First-principles data

HSE06 on r2SCAN geometries predicts that an H atom (of a hydroxyl; nearest O at 0.978 and 2.08 Å; its O has In at 2.15 Å (which has 5 O), In at 2.34 Å (6 O), In at 2.52 Å (5 O)) at interstitial H (charge +1; as a hydroxyl; nearest metals In at 2.6 Å, In at 2.7 Å, In at 2.8 Å, In at 2.9 Å and Ga at 3.1 Å) in amorphous InGaZnO_x (In/Ga/Zn molar ratio 4/2/3) (remark: such values missed their lab check, which had only other elements; a learned potential made the glass) has a quadrupolar coupling C_Q(²H) of 0.261 MHz and an EFG asymmetry parameter η of 0.06.

B3LYP-D4/C-PCM predicts that TS3 for Zr–O cleavage by H₃PO₄ in the ZrO₂ cluster model Zr(OH)₃-OZr(OH)₃ in aqueous solution (1 further explicit water, etchant at 1 mol/L, a path on which the metal first binds the new group; at this point: Zr-O forms) has a d(Zr–O) for the bond to the leaving group of 2.143 Å, a magnitude of the imaginary vibrational frequency of 73 cm⁻¹, a Zr···O distance for the bond being formed of 3.092 Å and a ∠(incoming group···central atom–leaving group) of 95 deg.

r2SCAN gives boron monophosphide (BP) in F4̄3m (under uniaxial tension along [100], all other stress components relaxed) (remark: this method missed its lab check; in r2SCAN an instability sets in before the peak) an ideal tensile strength (ITS, first local maximum in true stress) of 72.5 GPa and a σ_ideal/E of 0.215.

TASK on r2SCAN geometries predicts that F-43m GaP containing 3.9×10²⁰ cm⁻³ of Se_P defects (1.56% of P sites) (periodic neutral impurities, r2SCAN lattice of the undoped host, spin-orbit coupling neglected) (remark: not checked against measurements) has a carrier group velocity at the Fermi surface divided by that of the pristine host band, corrected for the array's zone folding of 1, a Bloch spectral weight of the unfolded band at the Fermi level E_F of 88 %, a Se-derived fraction of the band at the Fermi level E_F of 2.3 % and a projected weight of the undoped band on the atom to be replaced, at the Fermi surface of 0.6 %.

optB86b-vdW on r2SCAN geometries gives interstitial W diffusion in Ta₅N₆ in P6₃/mcm (remark: not checked against measurements; a lower path may be missing; may be a little too low, as the path may rely on the cell's periodic images) an activation energy for migration within the (001) plane of 4.04 eV, an upper bound on the 3D migration barrier of 6.13 eV and a dissolution energy of W at the rate-limiting saddle point (reference: bulk tungsten) of 7.28 eV.

rev-vdW-DF2 gives an ordered monolayer of the thiol C11H24OS (R-SH → RS* + H*, R = 11-hydroxyundecyl, H* on a surface anion) on bare AlN(10-10) (2.59 molecules per nm², 2 per cell) (remark: this kind of calculation missed its lab check) a film thickness from the topmost atom of the uncoated substrate to the topmost atom of the monolayer, ignoring hydrogen of 8.9 Å.

r2SCAN gives a Si_{In}-Si_{In} pair in bixbyite diindium trioxide (charge +2, C1 symmetry, local vibrational mode: the 8th highest of 8 found about its light atoms, mainly a stretch of O-Si) (remark: its lab check passed, but had no case like this; further local modes may be missing) a harmonic frequency ω of 697 cm⁻¹ and a harmonic vibrational wavenumber with ³⁰Si substituted for ²⁸Si at both Si atoms of the defect of 693 cm⁻¹.

r2SCAN gives an O atom (bonded to 1 In, 1 Ga and 1 Zn; 3.05 Å from the defect) at interstitial H (charge -1; as a hydroxyl; nearest metals Ga at 2.6 Å, Ga at 2.6 Å, Ga at 2.8 Å, Ga at 3.4 Å and Zn at 3.4 Å) in amorphous InGaZnO_x (In/Ga/Zn molar ratio 2/3/1) (remark: not checked against measurements; a learned potential made the glass; it may ionize in a larger cell; metals trap two of the electrons, and in HSE06 such forms are almost never as stable as charge +1; without the cell's charged background, about 0.2 eV higher per unit of positive charge; with the core hole its sign may differ) an initial-state O 1s core-level shift (CLS) from the mean O binding energy in the defect-free film of -0.25 eV and a defect-induced initial-state shift in the O 1s binding energy of the same atom of 0.07 eV.

r2SCAN gives Ni→Ir substitution (Ni in place of Ir) at the Σ3 (112)[11̄0] symmetric tilt GB in CsCl-structure IrAl (replacing Ir at the most compressed boundary site, coverage of one solute atom per 0.88 nm²) (remark: not checked against measurements) a segregation energy E_seg (zero: solute substituting in bulk IrAl, negative: bound) of 0.03 eV.

r2SCAN with a full core hole gives an O atom (neighbours Ga at 1.87 Å (which has 4 O), Ga at 1.88 Å (4 O), In at 2.20 Å (5 O)) in low-density non-crystalline InGaZnO₄ (mass density 5.24 g/cm³) (defect-free, melt-quenched sample 8, broadened by 1 eV, energy scale aligned to the experimental peak of ZnO) (remark: not checked against measurements; a learned potential made the glass) an O K-edge XAS peak cross-section (1st of 3 peaks) of 1.12 Mb, a X-ray absorption cross-section σ at the 2nd of 3 O K-edge peaks of 0.80 Mb and an O K-edge XAS peak height (absolute cross section, 3rd of 3 peaks) of 0.40 Mb.

PBEsol predicts that the Bi_5 cluster on a 1T-SnS₂ monolayer (lowest-lying isomer found, unreacted with the support) (remark: the same calculation in r2SCAN+rVV10 missed its lab check) has an E_b/n relative to isolated gas-phase atoms (positive = bound) of 2.53 eV and a splitting energy into 3-atom + 2-atom adsorbed clusters of 2.05 eV.

HSE06-D3(BJ)//r2SCAN+rVV10 gives the reaction Zr(NMe2)4 → Zr(NMe2)3* + NMe2* (dissociative adsorption) on clean anatase TiO₂(101) (1.16 nm² supercell) (remark: r2SCAN+rVV10 missed its lab check on barriers; a higher saddle may lie on the way; crowded by its periodic images; the saddle covers only a later part of the step) a barrier height ΔE‡ referenced to the adsorbed reactant state of 0.78 eV, a TS energy relative to isolated reactants of -3.16 eV and an overall barrier E_b (biggest climb from any state to a downstream state in the energy diagram) of 0.78 eV.

r2SCAN+rVV10 with HSE06 band edges predicts that the Bᵢ defect in rocksalt lead monoselenide (remark: a lower state may be missing; spin-orbit coupling matters here, and is left out; this method missed its lab check) has a (3+/+) CTL above the VBM of 0.58 eV and a (3+/+) CTL below the CBM of 0.14 eV.

harmonic transition-state theory on rev-vdW-DF2 predicts that H transfer from adsorbed CH₃OH to the surface, leaving adsorbed CH₂OH, on Ir(111) already bearing 1.9 MeCp ligands per square nanometer (surface cell area 1.61 nm²) (remark: this method missed its lab check on clean surfaces' barriers; any barrier to entering the layer is left out) has a log10 of the reactive sticking coefficient at 300 °C, neglecting site blocking by the layer of -4.9.

PBEsol gives layered hexagonal phase of GaN containing magnesium at 8.33% and hafnium at 8.33% of the cation sites, constrained to stay flat (ε_xx = ε_yy = 0% referred to the wurtzite phase's (0001) plane, one SQS realization, Ga₄₀Mg₄Hf₄N₄₈) (remark: not checked against measurements) an energy relative to the wurtzite film of 417.6 meV per formula unit.

PBEsol on HSE06 geometries predicts that a Sn_{Si}-P_{Si} pair in α-quartz silicon(IV) oxide (charge 0, spin 1/2, about C1 symmetry, nucleus: Sn with 4 O at 1.96 to 2.17 Å, part of the defect and with the most spin) has a local spin population from Voronoi analysis of 0.438 electrons.